Computed values

PET-OMat-S+D3(BJ) (machine-learned potential) run on Sc2S2Se (P-3m1) finished: energy of formation = -1.53 eV/atom
vdW-DF run on rhombohedral Cu₂AgCo₂ (R-3m), under +2.25% shear between [0001] and [1-100] finished: density of states within about 0.2 eV of the Fermi level = 0.551 states/eV per atom, spin polarisation near the Fermi level = -46.78 %, largest spin moment on one atom = 1.586 μB
DFT (PBEsol) run on tetragonal NiK₂O₂ (I4/mmm), -3% equibiaxial strain in (001), other strain components zero finished: largest spin moment on one atom = 1.198 μB, energy relative to the unstrained cell = 8.753 meV/atom, mean in-plane stress, positive in tension = -2.400 GPa
HSE06@PBE run on tetragonal ordered Sn₀.₂₅Si₀.₂₅Ge₀.₅ (I-42d) finished: theoretical smallest direct gap = 1.029 eV
DFT (PBE) run on rhombohedral ordered Mg₀.₅Zn₀.₅O (R-3m), under biaxial strain of -1% in the (0001) plane finished: hole mass (harmonic mean over directions) = 1.074 m_e, energy relative to the unstrained cell = 2.310 meV/atom, mean in-plane stress, positive in tension = -3.528 GPa
DFT (r2SCAN) run on orthorhombic OsPAs (Pmn2₁) finished: hole mass (harmonic mean over directions) = 1.029 m_e
DFT (PBEsol) run on tetragonal SnTiCa₂O₆ (I4/m), at 8 gigapascals finished: lattice constant a = 5.367 Å, lattice constant c = 7.860 Å, density = 5.027 g/cm³, mean distance to the nearest neighbour = 2.024 Å, mean distance from the Ca site to its 12 nearest neighbours = 2.735 Å
DFT (PBEsol) run on monoclinic Mg₆O₅S (P2/m) finished: shortest distance from Mg to its first shell of neighbours = 2.079 Å, longest distance from Mg to its first shell of neighbours = 2.362 Å
DFT (LDA) run on trigonal ordered Mg₀.₂₅Cd₀.₅Zn₀.₂₅Te (P3m1) finished: volume = 31.0 Å³/atom
HSE06@PBE run on monoclinic Cd₂PbS₃ (Cc) finished: theoretical smallest direct gap = 2.736 eV
DFT (PBEsol) run on orthorhombic ordered Na₁.₅Li₀.₅ZnS₂ (Imm2), at 5 gigapascals finished: volume = 17.3 Å³/atom
DFT (PBEsol) run on MgZnSSe (R3m), on the lattice of CdZnSSe finished: lowest optical phonon at the zone centre (negative if imaginary) = 71.83 cm⁻¹